crystal; symmetry; system; method; result
Ni3IrSe8; R-3; (01-12) surface; DFT (r2SCAN); surface energy 0.5 J/m2
V4WMo3O22; Cc; -; r2SCAN+U; volume 13 Å³/atom
NbMoO4; P2_1; -; r2SCAN+rVV10; formation energy -2.5 eV/atom
alpha-germanium(II) sulfide; -; -; r2SCAN+D4; "shear modulus 23 GPa; Young's modulus 54 GPa"